WC run on Sc₂InGaO₆ [R3̄] (remark: doubtful: it includes the strain energy of another functional's geometry) finished: formation energy referenced to the R3̄ phases of ScInO₃ and ScGaO₃ = 2.731 meV/atom